crystal	system	functional	remark	result
amorphous SiO2 with 4.1 Si-CH3 per nm²	etch step (*O)3Si(CH3) + HCl(g) → (*O)3SiCl + CH4(g) (HCl replacing CH3), at the Si that starts bonded to O at 1.61, O at 1.64, O at 1.66 and C at 1.84 Å, whose 1.84 Å bond breaks, 1.45 nm² cell	transition-state theory on rev-vdW-DF2//r2SCAN+rVV10	r2SCAN+rVV10 missed its lab check on barriers; may include the release of crowding strain; one patch of a glass that a learned potential made; one site of one small amorphous model	base-10 logarithm of the reaction rate in s⁻¹ per unoccupied site, starting from the gaseous reactant at 1 Torr and 25 °C -27.5; base-10 logarithm of the reaction rate in s⁻¹ per unoccupied site, starting from the gaseous reactant at 1 Torr and 250 °C -14.6; base-10 logarithm of the reaction rate in s⁻¹ per unoccupied site, starting from the gaseous reactant at 1 Torr and 600 °C -7.6; log10 of the rate constant in s⁻¹ for passage from the adsorbed state through the TS at 25 °C -23.9; log10 of the rate constant in s⁻¹ for passage from the adsorbed state through the TS at 250 °C -8.6; log10 of the rate constant in s⁻¹ for passage from the adsorbed state through the TS at 600 °C -0.4
Si(100)-(2×1) slab fully H-capped at the dimers, one H per dimer atom	etch step (*Si)2(*SiH)SiF + HCl(g) → (*Si)(*SiH)SiClF + *SiH (HCl breaking the Si-Si back bond), 1.18 nm² cell	transition-state theory on ωB97M-V//r2SCAN+rVV10 with a CCSD(T) cluster correction	r2SCAN+rVV10 missed its lab check on barriers	log10 of the rate per vacant site in s⁻¹ for barrier crossing from the gas phase, 1 Torr and 25 °C -19.1; log10 of the rate per vacant site in s⁻¹ for barrier crossing from the gas phase, 1 Torr and 250 °C -9.6; log10 of the rate per vacant site in s⁻¹ for barrier crossing from the gas phase, 1 Torr and 600 °C -4.4; lg(k/s⁻¹) at 25 °C, reactant already adsorbed -13.7; lg(k/s⁻¹) at 250 °C, reactant already adsorbed -2.5; lg(k/s⁻¹) at 600 °C, reactant already adsorbed 3.4